Simulation summary

* thermal ALD of Cu on the Cu(111) surface from alternating pulses of [CuCl]3 and SiH(CH₃)₃, doses: 10 Pa for 2 s then 100 Pa for 10 s, with 5 s purges: a mean-field microkinetic model on optB88-vdW//rev-vdW-DF2 (worse than guessing on published processes) (remark: this model missed its lab check; growth may be false or begin too cold, as the functionals may put it too far downhill; near this end, growth counts as unlimited only by its amount, and may be saturated) highest temperature of the ALD window (scanned from 50 to 400 °C) 375 °C
* thermal ALD of Ru on Ru(10-15) from Ru(PhEt)(chd), then O3, then H2, doses: 10 Pa for 2 s then 100 Pa for 10 s then 100 Pa for 10 s, with 5 s purges, PhEt: ethylbenzene, chd: 1,3-cyclohexadiene: a mean-field microkinetic model on r2SCAN+rVV10//rev-vdW-DF2 (worse than guessing on published processes) (remark: this model missed its lab check; every site acts as a step edge in the model; the precursor already loosens a ligand as it lands; the model has no sink for the precursor's carbon, so any that stays limits growth; no sign that the precursor is stable; the window has gaps; near this end, the cycles swing, perhaps falsely, and their mean is taken) highest temperature of the ALD window (scanned from 50 to 400 °C) 200 °C
* thermal ALD of Co on Co(0001) from Co(iPr-amd)2, then O2, then CH3OH, doses: 10 Pa for 2 s then 100 Pa for 10 s then 100 Pa for 10 s, with 5 s purges, iPr-amd: N,N'-diisopropylacetamidinate: a mean-field microkinetic model on optB88-vdW//rev-vdW-DF2 (worse than guessing on published processes) (remark: this model missed its lab check; the precursor already loosens a ligand as it lands; the model has no sink for the precursor's carbon, so any that stays limits growth; no sign that the precursor is stable; saturation is unsure, as dense layers rebuild the surface) highest temperature of the ALD window (scanned from 50 to 400 °C) 400 °C
* thermal ALD Ni from the aminoalkoxide Ni(dmap)2 with subsequent O₃ exposures on Ni(111), doses: 10 Pa for 2 s then 100 Pa for 10 s, with 5 s purges, dmap: 1-dimethylamino-2-propoxide: a mean-field microkinetic model on rev-vdW-DF2 (worse than guessing on published processes) (remark: this model missed its lab check; the growth of metal is probably false, as such processes give oxides; may miss an oxide, with no Hubbard U; the model has no sink for the precursor's carbon, so any that stays limits growth; no sign that the precursor is stable; saturation is unsure, as dense layers rebuild the surface; rests on which adsorbates are assumed to crowd each other; the precursor may go on decomposing, so the real window may end far lower; the film may be impure) highest temperature of the ALD window (scanned from 50 to 400 °C) 250 °C